With DFT-r2SCAN, we obtain for a neutral vacancy on the cobalt sublattice (v_Co) in VCoSi (F-43m) (24 atoms/cell) a cell spin magnetic moment of 1 μB and a max. atomic spin moment m_s of 0.334 μB.
Calculations on ordered Rb0.25Na0.75F (Pm-3m) with DFT-PBEsol yield a shear modulus (VRH average) of 21.75 GPa, an E_VRH of 55.05 GPa, a maximum phonon frequency at Γ (simulation cell) of 352.9 cm^-1, a Poisson's ratio (Hill) of 0.265, a longitudinal wave velocity of the polycrystalline aggregate of 4.762 km s⁻¹ and a polycrystalline shear wave velocity of 2.692 km s⁻¹.
With DFT-PBEsol, we obtain for a neutral S interstitial in Ba2Ag2CS (P-6m2) (24-atom cell) a largest atomic shift in the host crystal of 0.279 Å.
With HSEsol, we obtain for chlorine substituting for oxygen (ClO) (next to 2 Ta) in Ba2ScTaO6 (Amm2) (site fraction 1/18) (remark: doubtful) a cell spin magnetic moment of 0.000 μB and a max. atomic spin moment m_s of 0.000 μB.
Calculations on niobium substituting for molybdenum (NbMo) (next to 6 Se) in ordered MoS0.5Se1.5 (P3m1) (doped with 12.5% niobium) with DFT-HSE06 yield a theoretical widest band gap in the vicinity of the Fermi level of 0.644 eV and a theoretical HOMO-LUMO gap of 0.000 eV.
Calculations on iridium substituting for platinum (IrPt) in pyrite-type PtSb2 (Pa-3) (site fraction 1/8) with DFT-PBEsol yield an electronic DOS in a window of about ±0.4 eV centered on the Fermi energy of 0.218 states/eV per atom.
Calculations on In3GaS6 (R3) with DFT (LDA) yield a volume per atom of 20.5 Å3/atom.
Calculations on ordered PbS0.8Se0.2 (I4/mmm) with DFT (LDA) yield a formation energy of -0.60 eV per atom.